Simulation summary

Compound	System	Method	Remark	Result
bare Cu(100) substrate	ordered monolayer of the thiol C11H24S (R-SH → RS* + ½ H2, R = undecyl), 4.51 molecules per nm², 2 per cell	rev-vdW-DF2	without the metal adatoms that real thiolates bind	number of gauche torsions along the tails, Ng 0 per cell; average number of bonds between adsorbate and surface, Nb 4 per molecule; mean bond length between adsorbate S and surface Cu 2.35 Å
clean (-111) surface of monoclinic HfO2	ordered monolayer of the amine C12H27N (R-NH2 → RNH2*, R = dodecyl), 4.58 molecules per nm², 2 per cell	rev-vdW-DF2	-	number of gauche torsions along the tails, Ng 0 per cell; average number of bonds between adsorbate and surface, Nb 1 per molecule; mean bond length between adsorbate N and surface Hf 2.42 Å